{"formula": "cesium uranyl nitrate", "sg": "R-3c, #167", "xc": "r2SCAN shifted to the HSE06 gap", "refractive index at 589 nm (across c)": 1.70, "refractive index at 589 nm (along c)": 1.54}
{"formula": "HfNb2Te4Se2", "sg": "P3m1, #156", "xc": "r2SCAN+rVV10", "mean Bader basin volume (Hf) [Å³]": 13.8, "mean Bader basin volume (Nb) [Å³]": 15.9, "mean Bader basin volume (Te) [Å³]": 34.6, "mean Bader basin volume (Se) [Å³]": 32.8}
{"formula": "C8H3B2Br4MnO3", "sg": "P-1, #2", "xc": "r2SCAN+rVV10", "distance to the next valence band [eV]": 0.00}
{"formula": "Sc3Pd5Ag", "sg": "P63/mcm, #193", "xc": "DFT (r2SCAN)", "plasma frequency [eV]": 4.68, "rms Fermi velocity [×10⁵ m/s]": 5.50, "resistivity times mean free path [×10⁻¹⁶ Ω m²]": 13.0, "lowest plasma frequency [eV]": 4.57, "highest plasma frequency [eV]": 4.88, "resistivity times mean free path along best axis [×10⁻¹⁶ Ω m²]": 12.1}
{"formula": "Cs2LiNpCl6", "sg": "Fm-3m, #225", "xc": "r2SCAN+U", "formation energy [eV per atom]": -2.3}
{"formula": "HfZrTiNiPd3As4", "sg": "Pm, #6", "xc": "DFT (r2SCAN)", "electrons per atom (filled shells, Ni 3d)": 8.9, "band centre from the Fermi level (filled shells, Ni 3d) [eV]": -2.10, "electrons per atom (filled shells, Pd 4d)": 9.2, "band centre from the Fermi level (filled shells, Pd 4d) [eV]": -3.73, "electrons per atom (filled shells, As 4s)": 1.6, "band centre from the Fermi level (filled shells, As 4s) [eV]": -12.07}
{"formula": "Nb3Co8Pt", "sg": "P3m1, #156", "xc": "DFT (r2SCAN)", "electrons per atom (filled shells, Nb 4d)": 4.4, "band centre from the Fermi level (filled shells, Nb 4d) [eV]": -2.49, "electrons per atom (filled shells, Co 3d)": 7.7, "band centre from the Fermi level (filled shells, Co 3d) [eV]": -2.85, "electrons per atom (filled shells, Pt 5d)": 8.9, "band centre from the Fermi level (filled shells, Pt 5d) [eV]": -3.95}
{"formula": "MnSn3Br8", "sg": "R-3m, #166", "xc": "r2SCAN+U+rVV10 shifted to the HSE06 gap", "refractive index at long wavelengths": 2.23, "electronic permittivity": 4.99, "refractive index at 589 nm": 2.36, "birefringence at long wavelengths": 0.105, "birefringence at 589 nm": 0.120, "Abbe number": 12}